LAK run on LaP2Sb (No. 8), (0 1 0) surface, 7.9 Å thick film (remark: doubtful: the cells may differ in a second way, such as a distortion that only some of them made, so their differences needn't come from the stated change) finished: theoretical band gap = 0.28 eV
LDA+U run on K2CoV2O7 (P-421m), neutral Cu interstitial, 24-atom cell finished: net spin moment of the cell = 7 μB, largest spin moment on one atom = 2.606 μB